Calculations on monoclinic ordered AgTe$_{0.5}$S$_{1.5}$ (Cc) with r2SCAN yield a formation energy of -0.09 eV per atom.

Calculations on orthorhombic Na$_{2}$TlLaF$_{8}$ (Pmmm) with r2SCAN yield a formation energy of -3.16 eV per atom.

Calculations on Cs2RbAlCl6 (Fm-3m) with r2SCAN+rVV10 yield a formation energy of -2.20 eV per atom.

Calculations on Ba5Sr2Au2 (P-3m1) with r2SCAN yield a formation energy of -0.35 eV per atom.

Calculations on ZrRhPt (P63/mmc) with r2SCAN yield a formation energy of -0.95 eV per atom.

Calculations on monoclinic Co$_{5}$Ni (Cm) with r2SCAN yield a formation energy of 0.01 eV per atom.

Calculations on hexagonal ZrTiCSb (P$\bar{6}$m2) with r2SCAN yield a formation energy of -0.81 eV per atom.

Calculations on tetragonal Ra$_{2}$CuHgO$_{4}$ (P4/mmm) with r2SCAN+U yield a formation energy of -1.79 eV per atom.

Calculations on hexagonal Ti$_{3}$ZnN (P6$_{3}$/mmc) with r2SCAN yield a formation energy of -0.91 eV per atom.

Calculations on Na3Rh2VS6 (C2/m) with r2SCAN yield a formation energy of -1.05 eV per atom.

With r2SCAN, we obtain for orthorhombic Mg$_{2}$CuZn$_{2}$ (Pmmn) a formation energy of -0.09 eV per atom.

Calculations on C10H10Cl4OTi2 (P21/c) with r2SCAN+rVV10 yield a formation energy of -0.59 eV per atom.

With r2SCAN, we obtain for tetragonal GdRhPO (P4/nmm) a formation energy of -2.21 eV per atom.

Calculations on Y4PtAl (F-43m) with r2SCAN yield a formation energy of -0.68 eV per atom.

Calculations on cubic MgMnO$_{2}$ (Fd$\bar{3}$m) with r2SCAN+U yield a formation energy of -2.49 eV per atom.

Calculations on triclinic C$_{18}$H$_{26}$F$_{12}$HgN$_{2}$P$_{2}$S$_{2}$ (P$\bar{1}$) with r2SCAN+rVV10 yield a formation energy of -0.73 eV per atom.